## Pt5La (P6/mmm, No. 191), +1.6% [1-100] uniaxial strain
DFT-LDA results
remark: doubtful
density of states within about 0.2 eV of the Fermi level: 0.742 states/eV per atom

## SrScCu10 (P6/mmm), -1.5% uniaxial strain along [0001]
GGA-PBE results
lattice constant a: 5.108 Å
lattice constant c: 8.079 Å
density: 6.987 g/cm³
mean distance to the nearest neighbour: 2.560 Å
shortest distance from Sr to its first shell of neighbours: 2.949 Å
longest distance from Sr to its first shell of neighbours: 3.280 Å

## ordered Ge0.75Sn0.25 (P-4m2, No. 115), +2.4% [110] uniaxial strain
PET-OMAD-S (machine-learned potential) results
volume: 26 Å³ per atom

## hafnium(IV) silicate (Cmmm, No. 65)
HSEsol results
theoretical band gap: 3.5 eV
expt.: HfSiO4 (amorphous): band gap 6.0 eV

## CrHf2N3 (P-3m1, No. 164)
PW91 results
remark: not the ground state
density of states within about 0.2 eV of the Fermi level: 0.326 states/eV per atom
spin polarisation near the Fermi level: -4.16 %
largest spin moment on one atom: 2.142 μB

## niobium(IV) oxide (C2/m, No. 12), -3% [001] uniaxial strain
r²SCAN results
remark: doubtful: the average over energy may be far from the value at the Fermi level itself, and can even change the other way
density of states within about 0.4 eV of the Fermi level: 0.294 states/eV per atom

## ZnPdBe4 (F-43m, No. 216)
PET-OMat-S (machine-learned potential) results
shear modulus (Hill average): 108.5 GPa
Young's modulus (Hill average): 259.4 GPa
elastic constant C11: 283.4 GPa
elastic constant C12: 70.89 GPa
elastic constant C44: 110.0 GPa

## Cr2Si (P-3m1), -2.4% biaxial strain in the (11-20) plane
PET-OMat-S (machine-learned potential) results
volume: 12 Å³ per atom